Calculated properties

[DFT-PBEsol] YSc2AlN4 (I-4m2), +1.5% uniaxial strain along [100], other dimensions held: calculated Eg = 0.3 eV
[PBE+U] Mn2RuO4 (Cmce): magnetization M = 0.0 μ_B/atom
[DFT-PBEsol] Hf4AuCuAl6 (No. 12), +1% biaxial strain in the (001) plane: electronic DOS in a window of about ±0.4 eV centered on the Fermi energy = 0.651 states/eV per atom, ΔE vs. the undeformed cell = 2.925 meV/atom, mean biaxial stress (tension positive) = 2.848 GPa
[DFT (LDA)] MnNbSi2 (No. 4): electronic DOS in a window of about ±0.2 eV centered on the Fermi energy = 0.768 states/eV per atom, spin polarization near the Fermi level = -8.24 %, maximum atom-resolved spin moment = 0.650 μ_B
[DFT-PBEsol] CoPt3Ni2 (C2/m), -1.5% biaxial strain in the (001) plane: longest Pt–X distance (X = first-shell neighbor) = 2.689 angstrom, strain perpendicular to the (001) plane = 1.458 %
[DFT-r2SCAN] HgBe3S2Se2 (Pmm2), +2% biaxial strain in the (010) plane: lattice parameter a = 3.724 angstrom, unit-cell parameter b = 3.642 angstrom, lattice parameter c = 11.13 angstrom, mass per unit volume = 4.946 g/cm³, average nearest-neighbour interatomic distance = 2.246 angstrom, d_min(Be–first shell) = 2.173 angstrom
[DFT (LDA)] PtCu2 (No. 12), +3% biaxial strain in the (001) plane: average volume per atom = 13 Å^3/atom
[vdW-DF-cx] TiZr2TaSi4 (No. 25): electronic DOS in a window of about ±0.2 eV centered on the Fermi energy = 0.537 states/eV per atom
[DFT-PBEsol] Cu2Cd3P10 (R3m): average volume per atom = 19 Å^3/atom
[DFT-PBE] HfGeSi2O8 (No. 119): mh* (harmonic average over directions) = 1.997 m0
[DFT-r2SCAN] Ba2SrSn3O9 (No. 10), on the lattice of Ba2SrTi3O9: electron effective mass = 0.26 m0
[B3LYP] β-SiC, +3.6% shear strain between [001] and [110]: calculated lowest direct band-gap energy E_dir = 6.071 eV; vs expt.: unstrained SiC (3C, F-43m): smallest direct gap 5.8 eV (X5v-X1c critical point transition, assigned with band calculation, reflectivity)
[BLYP] PbVO2S (No. 123), at 3 GPa: calculated Eg = 0.0 eV
[PET-OMat-S (machine-learned potential)] MgCo3O4 (No. 10) (remark: doubtful): GH = 81.10 GPa, VRH-averaged elastic modulus E = 206.7 GPa, VRH Poisson's ratio = 0.275, polycrystalline longitudinal sound velocity = 6.822 km/s, transverse wave speed cT in a polycrystalline solid = 3.804 km/s, Debye temperature from elastic constants = 588.9 K
[GFN1-xTB (tight binding)] ordered Ga0.5Al0.5P (No. 115), -1.6% biaxial strain in the (100) plane: ΔE vs. the undeformed cell = 4.880 meV/atom, mean biaxial stress (tension positive) = -2.286 GPa
[DFT-PBEsol] InS, two-dimensional crystal, on the lattice of InSe: VBM depth below vacuum = 6.1 eV